DFT results

(30-31) hexagonal Re-Ni compound Re3Ni surface in P63/mmc, #194, no spin
functional: r2SCAN
work function: 5.0 eV